Formula, Space group, Case, Theory, Remark, Result
MgInVCl6(11-20), #149, 9.5 Å film, HSE06 hybrid DFT, -, E_vac − E_VBM 7.3 eV
MgAg2Cu(110), #225, 11.1 Å film, SOGGA, -, electronic DOS in a window of about ±0.2 eV centered on the Fermi energy 0.335 states/eV per atom
InSnI3(110), #12, 8.6 Å film, DFT (PBEsol), -, E_vac − E_VBM 5.4 eV
PuCl3(0001), #176, 8.3 Å film, MS0, -, highest spin moment of any atom 5.056 μ_B
Ti3TaC2As2, #156, -, DFT-LDA, -, electronic DOS in a window of about ±0.4 eV centered on the Fermi energy 0.471 states/eV per atom
Ge6Si5C, Pm, "Bi substituting for Ge (site 2 of 6), 1 in 12", SG4, doubtful: it includes the strain energy of another functional's geometry, substitution energy E_sub 1.5 eV
MnPdNi4, #2, -, PBEsol+DMFT, -, maximum dynamically screened moment of a d shell in the paramagnetic state 3.622 μ_B; maximum instantaneous local moment of a d shell 3.763 μ_B
CaRuCuSi2, -, "slab model of the (100) surface, about 8 Å thick", DFT-LDA, -, electronic DOS in a window of about ±0.2 eV centered on the Fermi energy 0.632 states/eV per atom